With HSE06, we obtain for ordered Ba0.5Sr0.5Au2O4 [I-4] a calculated band gap of 3.1 eV.